Computed values

hexagonal Hf4C2SbAs in P-6m2, Ti incorporated on the Hf sublattice (Ti_Hf) (site 1 of 2), 1 in every 16 substituted by WC (remark: doubtful: it includes the strain energy of another functional's geometry) => energy of substitution 0.29 eV
tetragonal Ni2B in I4/mcm, Be incorporated on the Ni sublattice (Be_Ni), 1 in every 16 substituted by r²SCAN => energy of substitution -0.25 eV
Sc2SbBi in P63/mmc, Cd substituting for Sc, 1 in 16 by N12 (remark: doubtful: it includes the strain energy of another functional's geometry) => energy of substitution 2.31 eV
La8Ge5Sn in I-4, Si substituting for Ge (site 1 of 2), 1 in 10 by SevenNet-0 (machine-learned potential) => energy of substitution 0.42 eV
trigonal Zr6PdBi2 in P31m, Pb incorporated on the Bi sublattice (Pb_Bi), 1 in every 6 substituted by HSE06 (remark: doubtful: it includes the strain energy of another functional's geometry) => energy of substitution 0.45 eV
wurtz-stannite Cu2HgSiSe4, Ga incorporated on the Si sublattice (Ga_Si), 1 in every 4 substituted by GAM => energy of substitution -0.20 eV
tetragonal Ag5Cu2 in I4/mmm, Au incorporated on the Ag sublattice (Au_Ag) (site 3 of 3), 1 in every 25 substituted by optPBE-vdW (remark: doubtful: it includes the strain energy of another functional's geometry) => energy of substitution -0.19 eV
Zr2Ta2WC5 in C2/m, B substituting for C (next to 3 Ta and 3 Zr), 1 in 15 by HSE06 => energy of substitution 0.53 eV
LiNbO3-type LiTaO3, Rh incorporated on the Ta sublattice (Rh_Ta), 1 in every 8 substituted by PET-OMat-S (machine-learned potential) => energy of substitution 8.99 eV
Ta2GaC MAX phase, W incorporated on the Ta sublattice (W_Ta), 1 in every 16 substituted by r²SCAN => energy of substitution 1.30 eV
tetragonal In8N3As5 in I-4m2, Sb incorporated on the As sublattice (Sb_As) (site 2 of 2), 1 in every 10 substituted by PBEsol => energy of substitution 0.82 eV
orthorhombic FeAl3Si2 in Pbcn, Ga incorporated on the Si sublattice (Ga_Si), 1 in every 8 substituted by PBEsol => energy of substitution 0.31 eV
hexagonal MoN in P63/mmc, Hf incorporated on the Mo sublattice (Hf_Mo) (site 1 of 2), 1 in every 36 substituted by BLYP (remark: doubtful: it includes the strain energy of another functional's geometry) => energy of substitution -2.38 eV
monoclinic In4Ga4P7As in Cm, Cd incorporated on the In sublattice (Cd_In) (site 1 of 4), 1 in every 12 substituted by PBEsol+D3 (remark: doubtful: it includes the strain energy of another functional's geometry) => energy of substitution 0.77 eV
cubic Ti4Co7Ge6 in Im-3m, Ga incorporated on the Ti sublattice (Ga_Ti), 1 in every 8 substituted by r2SCAN+SOC (remark: doubtful: it includes the strain energy of another functional's geometry) => energy of substitution 2.09 eV
K4Na2AsBi in P-6m2, Se substituting for Bi, 1 in 4 by HSE06 (remark: doubtful: it includes the strain energy of another functional's geometry) => energy of substitution -1.10 eV
trigonal Mg3RhPt2 in P-3m1, Ca incorporated on the Mg sublattice (Ca_Mg) (next to 4 Pt and 4 Rh), 1 in every 24 substituted by PET-OMat-S (machine-learned potential) => energy of substitution 0.79 eV
TaCo2Al in Fm-3m, V substituting for Co, 1 in 16 by PET-OMat-S (machine-learned potential) => energy of substitution 1.08 eV
tetragonal MgPt2 in I41/amd, Zn incorporated on the Mg sublattice (Zn_Mg), 1 in every 8 substituted by HSE06 => energy of substitution 0.77 eV
triclinic Pb3CdSn2Se6 in P1, Li incorporated on the Pb sublattice (Li_Pb) (site 1 of 3), 1 in every 6 substituted by MACE-MPA-0 (machine-learned potential) => energy of substitution -0.83 eV
InGaAl2O6 in R-3, Cd substituting for In, 1 in 4 by HSE06 => energy of substitution 3.76 eV
Zr3RuRh2 in P4/mmm, Pd substituting for Ru, 1 in 4 by HSE06 => energy of substitution 0.51 eV
monoclinic In6AlP7 in C2, Ga incorporated on the In sublattice (Ga_In) (site 3 of 3), 1 in every 12 substituted by PET-OMat-S (machine-learned potential) => energy of substitution -0.28 eV
Cu3Au-type NbIr3, Sn incorporated on the Ir sublattice (Sn_Ir), 1 in every 24 substituted by optPBE-vdW => energy of substitution 1.57 eV